DFT results

Task: estimate the rev-vdW-DF2 result for SmHI2 in No. 194 (remark: 4f moments left out).
Answer: net sheet magnetisation of a free-standing layer 0 μB per nm²